Y3Ag4Si4 (Immm) / r²SCAN / hyperbolic bandwidth: 0.00 eV / metric chroma (C*): 1 / L* colour parameter: 74 / colour coordinate a*: 1 / b* component in CIE L*a*b* color space: -1 / minimum principal-axis plasma energy ħω_p,min: 2.08 eV
SrInAl intermetallic (Pnma) / r²SCAN / hyperbolic bandwidth: 0.00 eV / metric chroma (C*): 3 / L* colour parameter: 82 / colour coordinate a*: -3 / b* component in CIE L*a*b* color space: 0.00 / minimum principal-axis plasma energy ħω_p,min: 2.09 eV